ordered In0.75Ga0.25Sb in I-42m, No. 121
functional: r²SCAN
bulk modulus: 46 GPa

Ag2ZnIn in Cmmm, No. 65
functional: BEEF-vdW
bulk modulus: 56 GPa

HfMo2C3 in P-3m1
functional: SevenNet-l3i5 (machine-learned potential)
bulk modulus: 317 GPa

K2TeO4 in I4/mmm, No. 139
functional: HSE
bulk modulus: 72 GPa

BaSnS3 in C2/m
functional: PET-OMAD-S (machine-learned potential)
bulk modulus: 40 GPa

VCu2Zn in P4/mmm, No. 123
functional: GGA-PBEsol
bulk modulus: 160 GPa

Na2AlGaS4 in I-42m, No. 121
functional: GGA-PBEsol
bulk modulus: 37 GPa

YHfAu4 in P4/mmm, No. 123
functional: GGA-PBEsol
bulk modulus: 145 GPa

WRuNi2 in I4/mmm, No. 139
functional: MACE-MPA-0 (machine-learned potential)
bulk modulus: 283 GPa

YHfCu2 in P4/mmm, No. 123
functional: SevenNet-0 (machine-learned potential)
bulk modulus: 93 GPa

HfZr2Ti3Nb3Ga3 in Cmm2, No. 35
functional: PET-OMAD-S (machine-learned potential)
bulk modulus: 115 GPa

Cs2Ge2O3 in R-3m, No. 166
functional: GGA-PBEsol
bulk modulus: 29 GPa